Calculated properties

When a sheet of MoS2 (-0.8% biaxial strain in its plane) is calculated with DFT-PBEsol, the mean nearest-neighbour distance is 2.386 Å, the separation of the outermost nuclei along the surface normal is 3.137 Å, the shortest Mo–neighbor distance in the first coordination shell is 2.386 Å and the longest Mo–neighbour distance in the first coordination sphere is 2.386 Å.
We ran DFT-PBEsol on Si3GeO8 in C2 (+3.38% shear strain between [010] and [001]) and found that its mean nearest-neighbour distance is 1.632 Å, its shortest Si–neighbor distance in the first coordination shell is 1.616 Å and its longest Si–neighbour distance in the first coordination sphere is 1.634 Å.
When KBiTi2O6 in P4/mmm (on the lattice of KBiHf2O6) is calculated with DFT-PBEsol, the mean nearest-neighbour distance is 2.207 Å and the avg. NN distance at the Ti site (6 neighbors) is 2.056 Å.
We ran PBE+D3(BJ) on Sb8Te3Se9 in Pm (+1% uniaxial strain along [010], other dimensions held) and found that its mean nearest-neighbour distance is 2.727 Å, its shortest Te–neighbor distance in the first coordination shell is 2.942 Å and its longest Te–neighbour distance in the first coordination sphere is 2.966 Å.
We ran DFT-PBE on TaHf in #65 (sheared by +3% between the [001] and [010] axes) and found that its mean nearest-neighbour distance is 2.952 Å, its shortest Ta–neighbor distance in the first coordination shell is 2.952 Å and its longest Ta–neighbour distance in the first coordination sphere is 2.969 Å.
When Ge3TiO8 in #10 (at the lattice parameters of Ge3SiO8) is calculated with DFT-PBEsol, the mean nearest-neighbour distance is 1.860 Å and the avg. NN distance at the Ti site (6 neighbors) is 1.906 Å.
We ran DFT-PBE on ZnCd2MgTe4 in #8 (uniaxially strained by +1% along [001], zero transverse strain) and found that its mean nearest-neighbour distance is 2.770 Å, its shortest Zn–neighbor distance in the first coordination shell is 2.687 Å and its longest Zn–neighbour distance in the first coordination sphere is 2.742 Å.
When B4N3As in #25 (+1% biaxial strain parallel to (100), zero out-of-plane strain) is calculated with DFT-PBEsol, the mean nearest-neighbour distance is 1.658 Å, the shortest B–neighbor distance in the first coordination shell is 1.577 Å and the longest B–neighbour distance in the first coordination sphere is 1.698 Å.
We ran DFT-PBEsol on Hg4TeSe3 in #215 (+3% biaxial strain parallel to (001), zero out-of-plane strain) and found that its mean nearest-neighbour distance is 2.743 Å, its shortest Se–neighbor distance in the first coordination shell is 2.730 Å and its longest Se–neighbour distance in the first coordination sphere is 2.732 Å.
We ran DFT-PBE on Zr2O3S in #25 (at the lattice parameters of Zr2O3Se) and found that its mean nearest-neighbour distance is 2.120 Å and its avg. NN distance at the S site (4 neighbors) is 2.763 Å.
We ran DFT-PBE on SrBaF4 in #31 (sheared by +3.6% between the [010] and [100] axes) and found that its mean nearest-neighbour distance is 2.517 Å, its shortest Sr–neighbor distance in the first coordination shell is 2.456 Å and its longest Sr–neighbour distance in the first coordination sphere is 2.716 Å.
When Ni3Sn in R-3m (on the lattice of Ni3Fe) is calculated with DFT-PBE, the mean nearest-neighbour distance is 2.431 Å and the avg. NN distance at the Sn site (12 neighbors) is 2.555 Å.
We ran DFT-PBE on a free-standing 2D crystal of ZrHfSe2Te2 (+2% uniaxial strain along the shortest lattice vector, other dimensions fixed) and found that its mean nearest-neighbour distance is 2.769 Å, its separation of the outermost nuclei along the surface normal is 3.700 Å, its shortest Te–neighbor distance in the first coordination shell is 2.901 Å and its longest Te–neighbour distance in the first coordination sphere is 2.918 Å.
We ran DFT-PBE on cadmium(II) telluride (CdTe) in #194 (at the lattice parameters of MnTe) and found that its mean nearest-neighbour distance is 2.867 Å and its avg. NN distance at the Cd site (8 neighbors) is 2.956 Å.
When Ga2GeSiO7 in Cm (on the lattice of In2GeSiO7) is calculated with DFT-PBE, the mean nearest-neighbour distance is 1.776 Å and the avg. NN distance at the Ga site (6 neighbors) is 2.192 Å.
When WVS2Se2 in #156 (at the lattice parameters of TaWS2Se2) is calculated with PBE+D3(BJ), the mean nearest-neighbour distance is 2.439 Å and the avg. NN distance at the V site (6 neighbors) is 2.434 Å.
When AlIn6Sb7 in #8 (at the lattice parameters of Ga6AlSb7) is calculated with DFT-PBE, the mean nearest-neighbour distance is 2.672 Å and the avg. NN distance at the In site (4 neighbors) is 2.715 Å.
When SnGe2SiO8 in #44 (+3% biaxial strain parallel to (100), zero out-of-plane strain) is calculated with DFT-PBEsol, the mean nearest-neighbour distance is 1.883 Å, the shortest Si–neighbor distance in the first coordination shell is 1.837 Å and the longest Si–neighbour distance in the first coordination sphere is 1.900 Å.
When defect chalcopyrite Al2HgSe4 in #82 (+3% biaxial strain parallel to (110), zero out-of-plane strain) is calculated with DFT-PBEsol, the mean nearest-neighbour distance is 2.461 Å, the shortest Se–neighbor distance in the first coordination shell is 2.422 Å and the longest Se–neighbour distance in the first coordination sphere is 2.698 Å.
When Nb3SrBa2O9 in #164 (at the lattice parameters of Ba2SrTi3O9) is calculated with DFT-PBE, the mean nearest-neighbour distance is 2.165 Å and the avg. NN distance at the Nb site (6 neighbors) is 2.002 Å.
We ran DFT-PBEsol on MoNb3O8 in #21 (uniaxially strained by +1.5% along [001], zero transverse strain) and found that its mean nearest-neighbour distance is 1.989 Å, its shortest O–neighbor distance in the first coordination shell is 1.949 Å and its longest O–neighbour distance in the first coordination sphere is 2.172 Å.
When a free-standing 2D crystal of iron monoselenide (FeSe) (in-plane strain: +1.5%, biaxial) is calculated with DFT-PBE (remark: doubtful), the mean nearest-neighbour distance is 2.307 Å, the separation of the outermost nuclei along the surface normal is 2.712 Å, the shortest Fe–neighbor distance in the first coordination shell is 2.307 Å and the longest Fe–neighbour distance in the first coordination sphere is 2.640 Å.
When a free-standing 2D crystal of tantalum disulphide (TaS2) is calculated with DFT-PBE, the mean nearest-neighbour distance is 2.484 Å, the separation of the outermost nuclei along the surface normal is 3.130 Å, the unit-cell edge length a is 3.342 Å and the avg. NN distance at the Ta site (6 neighbors) is 2.484 Å.
We ran DFT-PBE on norsethite MgBaC2O6 in #166 (+2.25% biaxial strain parallel to (10-10), zero out-of-plane strain) and found that its mean nearest-neighbour distance is 1.547 Å, its shortest Ba–neighbor distance in the first coordination shell is 2.990 Å and its longest Ba–neighbour distance in the first coordination sphere is 3.395 Å.